Calculated properties

At the LAK ΔSCF on r²SCAN geometries level, an O atom (neighbours Ga at 1.86 Å (which has 5 O), Ga at 1.88 Å (5 O), Zn at 1.89 Å (4 O); 2.9 Å from the defect) at an O vacancy holding one H (charge -1; as H on metal; the missing O was bonded to 1 In, 2 Ga and 1 Zn; nearest metals Zn at 1.8 Å, Ga at 2.2 Å, Ga at 2.4 Å, In at 2.5 Å and Ga at 2.9 Å) in amorphous form of InGaZnO$_{4}$ (remark: not checked against measurements; a learned potential made the glass; it may ionize in a larger cell; metals trap two of the electrons, and in HSE06 such forms are almost never as stable as charge +1; includes a lasting rearrangement of the glass; without the cell's charged background, about 0.2 eV higher per unit of positive charge) shows an oxygen 1s core-level binding energy minus its mean value in the film without defects of -0.28 eV.

At the HSE06 ΔSCF on r²SCAN+rVV10 geometries level, an O atom (in C3H7AlO; bonded to C and Al; accepting an H bond from O) of the adsorbed product of the step O-H* + O-AlMe(OiPr)* → (O)2Al(OiPr)* + CH4 (earlier: AlMe2(OiPr) monomer binds at O-H and loses Me as CH4) on amorphous SiO$_{2}$ surface with OH at an areal density of 4.1 nm⁻² (surface concentration Γ = 0.69 nm⁻²) (remark: not checked against measurements; one small patch, and a learned potential made the glass; the surface is metastable, as it has a lower form; the product may have lower forms) shows an O 1s core-electron binding energy shift (ΔCEBE) from O bonded to both C and Al in an isolated (CH3)2AlOCH(CH3)2 molecule of 0.73 eV.